## amorphous SiO$_{2}$ surface with 1.4 free OH/nm², etch step (*O)2SiF2 + Cl2(g) → (*O)SiClF2 + *OCl (Cl2 breaking the Si-O back bond; once the site has reacted with 1 HF), fourfold-coordinated Si, initially 1.58/1.58 Å from its F neighbors and 1.59/1.61 Å from its O neighbors, 1.61 Å bond dissociates, 1.45 nm² simulation cell
r2SCAN+rVV10 results
remark: one patch of a glass that a learned potential made; one site of one small amorphous model; other bonds change too; the surface is metastable, as it has a lower form; charges from the smooth valence density
total Bader charge of the atoms that came from the gas (at the transition state): -0.29 e
total Bader charge of the atoms that came from the gas (with the products adsorbed): -0.54 e

## pristine (110) facet of InP, reaction Ga(CH3)3(g) → Ga(CH3)2* + CH3* (dissociative adsorption; Ga(CH3)2 goes to the P atom and CH3 to the In atom) at two top atoms that face each other across a trough (bare In and bare P), 1.47 nm² surface cell
r2SCAN+rVV10 results
remark: charges from the smooth valence density
total Bader charge of the atoms that came from the gas (at the transition state): -0.01 e
total Bader charge of the atoms that came from the gas (with the products adsorbed): 0.00 e

## bare β-Si3N4(0001), reaction Ti(NMe2)4 → Ti(NMe2)3* + NMe2* (dissociative adsorption), 1.50 nm² surface cell
r2SCAN+rVV10 results
remark: charges from the smooth valence density
total Bader charge of the atoms that came from the gas (at the transition state): -0.36 e

## adsorbate-free hexagonal La$_{2}$O$_{3}$(0001), etch step CHF3(g) → CHF2 (on 1 La and 1 O) + F (on 3 La), with the surface's La-O formed (CHF3 breaking its C-F bond), 1.20 nm² supercell
r2SCAN+rVV10 results
remark: charges from the smooth valence density
total Bader charge of the atoms that came from the gas (at the transition state): -0.29 e
total Bader charge of the atoms that came from the gas (with the products adsorbed): -0.30 e

## monolayer WSe2, etch step Cl2(g) → Cl (held as an anion, near the surface but with no covalent bond to it) + Cl (on 1 Se) (Cl2 breaking its Cl-Cl bond), 1.51 nm² supercell
r2SCAN+rVV10 results
remark: charges from the smooth valence density
total Bader charge of the atoms that came from the gas (at the transition state): -0.83 e
total Bader charge of the atoms that came from the gas (with the products adsorbed): -0.89 e

## bare amorphous InGaZnO4, reaction TiCl4 → TiCl3* + Cl* (dissociative adsorption), 1.16 nm² cell
r2SCAN+rVV10 results
remark: one patch of a glass that a learned potential made; charges from the smooth valence density
total Bader charge of the atoms that came from the gas (at the transition state): -0.15 e
total Bader charge of the atoms that came from the gas (with the products adsorbed): -0.13 e

## anatase-phase TiO$_{2}$(101) after fluorination, with 5.2 nm⁻² terminal F and 5.2 nm⁻² bridging F, etch step *TiF + HF(g) → *TiF-F + H (on 1 O), where F is shared with Ti (HF splitting its H-F bond), at a site with one Ti that starts bonded to O at 1.86, O at 1.93, O at 1.93, O at 1.96, O at 2.00 and F at 1.98 Å, 1.16 nm² cell
r2SCAN+rVV10 results
remark: charges from the smooth valence density
total Bader charge of the atoms that came from the gas (at the transition state): -0.02 e

## clean GaP(110), reaction GaCl3(g) → GaCl2* + Cl* (dissociative adsorption; GaCl2 goes to the P atom and Cl to the Ga atom) at two bonded surface atoms (bare Ga and bare P), 1.25 nm² cell
r2SCAN+rVV10 results
remark: charges from the smooth valence density
total Bader charge of the atoms that came from the gas (at the transition state): -0.42 e
total Bader charge of the atoms that came from the gas (with the products adsorbed): -0.48 e

## bare (110)-oriented In$_{0.5}$Ga$_{0.5}$As substrate, etch step *AsH + HF(g) → F (on 1 In) + *AsH-H (HF splitting its H-F bond; once the site has reacted with 1 HF), 1.46 nm² supercell
r2SCAN+rVV10 results
remark: the alloy is an ordered stand-in; the saddle covers only a later part of the step; charges from the smooth valence density
total Bader charge of the atoms that came from the gas (at the transition state): -0.48 e